{"compound": "fluorine at a Σ13 (510)[001] symmetrical tilt grain boundary in body-centered cubic molybdenum", "system": "interstitial, 1.32 solute atoms/nm²", "method": "DFT-r2SCAN", "nearest-neighbor F-Mo distance (shortest) [Å]": 2.12, "Q_Bader of solute F [e]": -0.82, "segregation-induced normal expansion of the grain boundary, relative to the undecorated boundary [Å]": 0.17}